Calculated properties

[r2SCAN+rVV10] Ba3Zn (#63): partial DOS of Ba 5d states at E_F per eV and Ba atom = 0.78, partial DOS of Zn 3d states at E_F per eV and Zn atom = 0.004
[r2SCAN+rVV10] Cs2LiGeBr5 (Cmc21): Li–Br nearest-neighbor distance = 2.44 angstrom, Ge–Br nearest-neighbor distance = 2.58 angstrom, Cs–Br nearest-neighbor distance = 3.47 angstrom
[r2SCAN] La2CoPN (#11): largest sphere-integrated spin magnetic moment = 1.13 Bohr magnetons
[r2SCAN] RhPtZn6 (#25): plasma energy = 5.84 eV, root mean square (RMS) electron velocity on the Fermi surface = 7.77 ×10⁵ m/s, electrical resistivity times electron MFP = 11.9 ×10⁻¹⁶ Ω m², lowest Drude plasma frequency = 4.17 eV, largest principal plasma frequency = 7.36 eV, resistivity–mean free path product along the best axis = 7.69 ×10⁻¹⁶ Ω m²
[r2SCAN] Ba7Bi(BO3)6 (R-3): spin splitting between the valence band edges = 0.54 eV, onset of opposite-spin states above the bottom of the conduction band = 3.59 eV
[r2SCAN] Li2PbSnSeS3 (#8): valence-band separation E_v1 − E_v2 = 0.19 eV
[r2SCAN] Sc4RuRh2Sn (#166): bare Drude plasma energy = 4.11 eV, unscreened plasma energy (minimum over polarisation directions) = 3.85 eV, lowest-energy plasmon = 13.16 eV, solar absorptance of an opaque sample = 43 %, luminous transmittance T_lum for a 10 nm thin film = 40 %, hyperbolic bandwidth = 0.00 eV
[r2SCAN] V5Fe6Zn (#71): log-log slope of magnetic moment versus volume = 1.78, inverse volume compressibility = 127 GPa
[r2SCAN] MnNiCuIn (#216): density of electronic states at ε_F = 0.43 per eV per atom
[r2SCAN] CaMg2Cu (#63): hyperbolic bandwidth = 0.00 eV, average interband ε₂ between 800 and 2500 nm = 36
[r2SCAN] Ti4Cu2Ga5 (#10): product of resistivity and electron mean free path along the least favourable axis = 36.4 ×10⁻¹⁶ Ω m²
[r2SCAN+rVV10] SrAu2S2 (#141): mean Bader basin volume V_Bader of Sr = 18.7 Å3, mean Bader basin volume V_Bader of Au = 25.2 Å3, mean Bader basin volume V_Bader of S = 24.7 Å3
[r2SCAN] LaZn2 (P6/mmm): partial DOS of La 5d states at E_F per eV and La atom = 1.53, partial DOS of La 4f states at E_F per eV and La atom = 0.15, partial DOS of Zn 3d states at E_F per eV and Zn atom = 0.012
[r2SCAN+rVV10] YGeCl5 (#15): yttrium electric field gradient (V_zz) = -6.42 ×10²¹ V/m², Y quadrupolar asymmetry parameter η_Q = 0.95, germanium electric field gradient (V_zz) = 4.35 ×10²¹ V/m², Ge quadrupolar asymmetry parameter η_Q = 0.99, modulus of the germanium nuclear quadrupole coupling e²Qq/h = 20.6 MHz, position of the highest-frequency peak in the germanium NQR spectrum = 3.15 MHz
[r2SCAN with spin–orbit coupling] C8H4BrNO3 (#33): r2SCAN E_g w/ SOC = 2.84 eV
[r2SCAN] KNaSi2O5 (#14): bulk modulus = 45 GPa
[r2SCAN+rVV10] Sn2P2O7 (ditin pyrophosphate) (#2): average Sn Bader charge = 1.52 e, average P Bader charge = 3.88 e, average O Bader charge = -1.54 e
[r2SCAN] YAg(SO4)2 (#148): occupation n_4d per Ag atom = 10, band center ε_4d − E_VBM of occupied Ag states = -0.54 eV, occupation n_4d per Y atom = 1.1, band center ε_4d − E_VBM of occupied Y states = -4.44 eV, occupation n_3p per S atom = 1.2, band center ε_3p − E_VBM of occupied S states = -6.41 eV
[r2SCAN] Ce3Rh4Si4 (#71): volume = 18.7 A^3/atom
[r2SCAN] CaAuInGa (#36): C_abs/V of a small sphere in water (400–700 nm) = 13 μm²/μm³, C_abs/V of a small sphere in water (700–1350 nm) = 5.9 μm²/μm³
[r2SCAN] PdAuZn6 (C2/m): volume = 14.6 A^3/atom
[HSE06 with spin–orbit coupling] TlSe-type InGaSe2 (I4/mcm): largest principal hole effective mass = 2.3 m_0, hole density-of-states effective mass = 0.82 m_0, N_V (300 K) = 1.9e+19 cm⁻³
[r2SCAN] Ca4ZnIn2 (#166): product of resistivity and electron mean free path along the least favourable axis = 32.2 ×10⁻¹⁶ Ω m², charge-current spin polarization P_j = -2 %
[r2SCAN+U] LiTlNpCl6 (#163): E above hull = 1 meV per atom, theoretical density = 3.96 g/cm^3